Calculated properties

rock-salt titanium mononitride, +1% biaxial strain in the (001) plane by RPBE -> DOS within ~0.2 eV of EF 0.449 states/eV per atom, avg. Fermi velocity vF 6.736 10⁵ m/s, strain energy per atom 3.710 meV per atom, ⟨σ∥⟩ (tension positive) 5.711 GPa
Al₂Mn₆Pt [P-62m], at 5 GPa by PW91 (remark: doubtful) -> DOS within ~0.2 eV of EF 1.136 states/eV per atom
Ga2NP [R3m], on the lattice of Al2NP by DFT-PBEsol -> DOS within ~0.2 eV of EF 0.082 states/eV per atom
CuTa [Pm-3m], started as P4/mmm by DFT-PBEsol (remark: doubtful) -> DOS within ~0.2 eV of EF 0.478 states/eV per atom, avg. Fermi velocity vF 3.540 10⁵ m/s